First-principles data

According to DFT-r2SCAN, CsBaI3 (space group Pnma) has a mean electron mass of 1.03 m_e.
According to DFT-r2SCAN, wurtzite BeSe (space group P63mc) has a mean electron mass of 0.39 m_e.